DFT results

Formula  System  Theory  Remark  Bond dissociation energy D_0 [eV]
gas-phase dissociation AlCpH2 → AlH2 + Cp  -  r2SCAN-D4//ωB97X-D3(BJ)  not checked against measurements  3.25
the gas-phase dissociation MoCl3(NCMe)2 → MoCl2(NCMe)2 + Cl  NCMe: acetonitrile  ωB97M-V//ωB97X-D3(BJ)  not checked against measurements  3.41
gas-phase NiPr₂ fragmentation yielding CH₃CHNCH(CH₃)₂ and CH₃  parent molecule: diisopropylaminyl radical  PBE0-D3(BJ)//ωB97X-D3(BJ)  not checked against measurements  0.89
gas-phase dissociation TiF4(NMe3) → TiF3(NMe3) + F  -  ωB97M-V//ωB97X-D3(BJ)  not checked against measurements  5.25
the gas-phase dissociation TaClBr2 → TaClBr + Br  -  PBE0-D3(BJ)//ωB97X-D3(BJ)  not checked against measurements; a ground state's spin is unsure  4.07
gas-phase InCl₃(CO) fragmentation yielding InCl₃ and CO  -  B2GP-PLYP-D3(BJ)//ωB97X-D3(BJ)  not checked against measurements  0.38
the gas-phase dissociation Ge(NHMe)(NEtMe) → Ge(NEtMe) + NHMe  -  PBE0-D3(BJ)//ωB97X-D3(BJ)  not checked against measurements  3.17
gas-phase dissociation SnCl2(NEtMe) → SnCl(NEtMe) + Cl  -  ωB97M-V//ωB97X-D3(BJ)  not checked against measurements  2.25
gas-phase dissociation GaMe2(vinyl) → GaMe2 + C2H3  -  r2SCAN-D4//ωB97X-D3(BJ)  not checked against measurements  3.35
gas-phase dissociation ZnCl(OMe) → Zn(OMe) + Cl  -  PBE0-D3(BJ)//ωB97X-D3(BJ)  not checked against measurements  4.39
gas-phase dissociation SiCl2(NEt2) → SiCl2 + NEt2  -  B2GP-PLYP-D3(BJ)//ωB97X-D3(BJ)  not checked against measurements  2.33
the gas-phase dissociation SnF2(OH)2 → SnF(OH)2 + F  -  B2GP-PLYP-D3(BJ)//ωB97X-D3(BJ)  not checked against measurements  4.67
gas-phase dissociation AlH(SMe) → AlH + SMe  -  ωB97M-V//ωB97X-D3(BJ)  not checked against measurements  2.23
gas-phase dissociation Pd(allyl)H → PdH + allyl  -  r2SCAN-D4//ωB97X-D3(BJ)  not checked against measurements  2.20
gas-phase dissociation MoEtCl3 → MoCl3 + C2H5  -  B2GP-PLYP-D3(BJ)//ωB97X-D3(BJ)  not checked against measurements  2.29
reaction S(O)H(g) → SO(g) + H(g)  -  B2GP-PLYP-D3(BJ)//ωB97X-D3(BJ)  not checked against measurements  2.34